DFT results

Formula & Method & Density ρ [g/cm³] & Energy relative to the most stable decomposition products [meV/atom] & Cohesive energy (E_coh) [eV per atom] \\
\hline
α-CsSO2F & r2SCAN & 3.40 & 53 & 3.96 \\